Computed values

A C atom (bonded to 2 H, C and P) of intact adsorbed BuPO3H2 on bare Mo(110) (coverage 0.65 per nm²) was studied in r2SCAN ΔSCF on r2SCAN+rVV10 geometries (remark: not checked against measurements), where its initial-state part of the C 1s shift (relative to C bonded to 2 H, C and P in gaseous BuPO3H2, after adding the adsorbate-free surface's work function) equals 1.47 eV.